Computed values

rev-vdW-DF2 run on (101)-oriented alpha-cristobalite SiO2 with 4.9 Q3 Si-OH surface sites per nm², band of the antisymmetric Si-O stretch of O bonded to two Si (one mode per cell) at the reacting site before the step O-SiMe3* + SiH(NMe2)3 → O-SiH(NMe2)2* + SiMe3(NMe2) (earlier: SiMe3(NMe2) binds at O-H and loses NMe2 as HNMe2), supercell cross-section 1.6 nm² (remark: not checked against measurements) finished: out-of-plane IR intensity per cell = 300 km/mol